Simulation summary

## InGaZnO4 (amorphous, quench rate = 270 K/ps), O atom (neighbours Zn at 1.98 Å (which has 4 O), Zn at 1.98 Å (5 O), In at 2.08 Å (4 O), Zn at 2.19 Å (4 O); 3.14 Å from the defect) at an O vacancy holding one H (charge -1; as H on metal; the missing O was bonded to 2 In and 1 Ga; nearest metals Ga at 1.6 Å, In at 2.1 Å, In at 2.7 Å, Ga at 3.5 Å and Ga at 3.6 Å)
LAK on r²SCAN geometries results
remark: such values missed their lab check; a learned potential made the glass; it may ionize in a larger cell; metals trap two of the electrons, and in HSE06 such forms are almost never as stable as charge +1
¹⁷O QCC (C_Q): -2.91 MHz
quadrupolar asymmetry parameter ηQ: 0.51